DFT results

With DD-PBE0 on HSE06 geometries, we obtain for a N vacancy defect neighboring a C-on-B substitution in cubic BN (F4̄3m) (charge +1, spin 1/2, about C3v symmetry, nucleus: B with 3 N at 1.52 to 1.54 Å, 2.75 Å from the atom with the most spin, mean of 3 alike) a ¹¹B isotropic HFCC of 31.8 MHz, a ¹¹B anisotropic hyperfine constant b (A∥ = a + 2b) of 5.04 MHz, a nuclear quadrupole coupling constant of ¹¹B of 1.83 MHz and an atomic spin population (Voronoi partitioning) of 0.072 electrons.